First-principles data

The (010) surface plane of ordered LiGa0.5Al0.5O2 in C2/m (slab thickness = 7.1 Å) was studied in GGA-PBE, where its electron affinity equals 3.11 eV.

A film, in (110) orientation, of AlAs (~14 Å thick, outermost As replaced by P) was studied in GGA-PBE, where its electron affinity equals 4.49 eV.

Within PBE+D3(BJ), a 2D sheet of 3R-ZrCl2 (2-layer slab) is found to have an electron affinity of 3.10 eV.

The (010) surface of CdP4 in P21/c (7.7 Å film) was studied in revPBE+D3(BJ) (remark: doubtful: the cells may differ in a second way, such as a distortion that only some of them made, so their differences needn't come from the stated change), where its electron affinity equals 4.35 eV.

A sheet of Ga2TeSe in P3m1 (4 layers) was studied in PBE+D3(BJ), where its electron affinity equals 4.05 eV.

The (11-20) surface plane of LiInO2 in R-3m (slab thickness = 9.5 Å) was studied in GGA-PBEsol, where its electron affinity equals 3.93 eV.

A 2D sheet of 1T-SnSSe (layer count 1) was studied in PBEsol+D3 (remark: doubtful), where its electron affinity equals 5.74 eV.

Within HSE06@PBE, a (101) film of ZnGa2S4 (about 9 Å thick (on the ordered crystal's own axes)) is found to have an electron affinity of 3.83 eV.